First-principles data

Compound & Space group & System & Theory & Remark & Result \\
\hline
FeSc$_{2}$Si$_{2}$ & Immm & - & HSE06 & - & calculated bandgap energy 0.00 eV \\
LiNbO3 & Pm & N substituting for O (2-fold site), 1 in 18 & LDA & doubtful: it includes the strain energy of another functional's geometry & ΔE$_{sub}$ 5.62 eV \\